With GGA-PBEsol, we obtain for TiV₃C₄ (space group Pmm2, #25) a bulk modulus of 210 GPa.
Calculations on Sr5Se4Te (space group Immm) with r²SCAN yield a volume of 32.2 Å³/atom.